| formula | symmetry | system | method | remark | result |
|---|---|---|---|---|---|
| WOCl_ads → WO_ads + Cl_ads on silicon-terminated tetragonal WSi₂(112) | - | - | rev-vdW-DF2 | - | W–Cl distance in the transition state, breaking bond 3.04 Å; magnitude of the TS imaginary frequency with the slab atoms held fixed 37 cm^-1; net Bader charge on the adsorbate in the activated complex -1.50 e; zero-point energy correction to the forward activation energy -0.01 eV |
| the gas-phase dissociative electron attachment e⁻ + OsO2F → OsO2 + F⁻ | - | - | CCSD(T)//ωB97X-D3(BJ) | not checked against measurements; some of this molecule's thresholds have a large triples correction | thermochemical threshold E_th(0 K) 1.63 eV |
| tetragonal ZrO₂ (P42/nmc) whose cation sites are 12.5% Al and 6.25% Ge and whose O sites are 3.12% vacant for charge compensation | - | stress-free, one quasi-random Zr26Al4Ge2O62 cell | r2SCAN+rVV10 | not checked against measurements; the tetragonal cell is distorted, and is tetragonal only on average | tr(ε_∞)/3 4.74 |
| amorphous phase of InGaZnO₄ (3 K/ps quench) | - | Zn atom (neighbours O at 1.99, 2.01 and 2.01 Å; H at 1.65 Å; nearest metal Zn at 2.80 Å; 1.65 Å from the defect) at interstitial H (charge -1; as H on metal; nearest metals Zn at 1.7 Å, In at 2.0 Å, Ga at 2.4 Å, Zn at 3.0 Å and Ga at 3.1 Å) | LAK ΔSCF on r2SCAN geometries | not checked against measurements; a learned potential made the glass; usually not the lowest form at this charge; without the cell's charged background, about 0.2 eV higher per unit of positive charge | XPS chemical shift ΔE_b of the Zn 2p level relative to its mean in the defect-free film -0.24 eV |
| Hf(OiPr)4 adsorbed on β-Si3N4(0001) with 6.0 NH2 and 6.0 NH per nm² | - | coverage 0.67 per nm², intact | rev-vdW-DF2//r2SCAN+rVV10 | not checked against measurements; counts from the monomer, though the vapour can be largely dimers | adsorption energy, defined as E(adsorbate/surface) − E(surface) − E(free adsorbate) -1.19 eV |
| LaPt | Cmcm | (011) top surface, current along [100], single crystal with fully diffuse surfaces | r2SCAN + a Boltzmann size-effect model | not checked against measurements; its bulk resistivity comes from a calculation that missed its lab check | resistivity of a 5 nm wide square wire at 295 K 38.2 micro-ohm cm; resistivity of a 10 nm wide square wire at 295 K 28.4 micro-ohm cm; resistivity of a 20 nm wide square wire at 295 K 23.6 micro-ohm cm |
| Hf(NMe2)4 adsorbed on bare C54-TiSi2(001) | - | coverage 0.64 per nm², intact | r2SCAN+rVV10 | the thin slab distorts; the surface is metastable, as it has a lower form | net QTAIM charge of the adsorbate -0.24 e; change in surface work function due to the adsorbate -0.62 eV |
| LiNi₂Si | Fm3̄m | r2SCAN structure | LAK | - | G/A (ballistic) across (001) 1.13 ×10¹⁵ S/m²; G/A (ballistic) across (110) 1.17 ×10¹⁵ S/m²; G/A (ballistic) across (111) 1.22 ×10¹⁵ S/m² |
| amorphous ternary oxide containing indium and zinc in a mole ratio of 1 to 2 | - | H atom (neighbours Zn at 1.68 Å (which has 4 O), In at 2.39 Å (5 O); nearest O at 2.44 and 2.60 Å) with the most spin in its sphere at interstitial H (charge 0; as H on metal; nearest metals Zn at 1.7 Å, In at 2.4 Å, Zn at 2.8 Å, In at 2.9 Å and Zn at 3.1 Å) | LAK on r2SCAN geometries | a learned potential made the glass; the structure isn't a minimum in HSE06; this form is never the stable one in HSE06 | s contribution to the local spin moment in the PAW sphere 0.184 electrons |
| Y₃Pd₂ | R3̄ | r2SCAN structure | r2SCAN + Boltzmann transport with a constant relaxation time | this method missed its lab check on Hall coefficients for a constant mean free path; a lower, magnetic state may exist | ordinary R_H (B ∥ a, B → 0, 295 K) -4.17 ×10⁻¹⁰ m³/C; ordinary weak-field Hall coefficient at 295 K with the field along the c axis (negative for electron-like carriers) -0.364 ×10⁻¹⁰ m³/C; direction-averaged initial slope dρ_H/dB of the ordinary Hall resistivity at 295 K (negative if electron-like) -2.90 ×10⁻¹⁰ m³/C |
| 4H-silicon carbide | - | diffusion of the Se_Si-v_Si complex, path: the lowest for long-range travel within one plane, charge -2 | r²SCAN | not checked against measurements | activation barrier for hopping 5.15 eV |
| bare W(110) surface | - | reaction Et2S → C4H9S* + H* (by C-H scission; Et2S = diethyl sulfide), 1.13 nm² cell, gas at 10 Pa | transition-state theory on rev-vdW-DF2//r2SCAN+rVV10 | this method missed its lab check on sticking probabilities | E_a(from adsorbed state, 250 °C) in the Arrhenius rate law 0.50 eV; log10[k(250 °C)/s⁻¹] for the adsorbed precursor state reacting 7.4; common logarithm of the rate coefficient for the reverse process (per second) at 250 °C 1.7; log10 of the reaction probability at 250 °C 0.0 |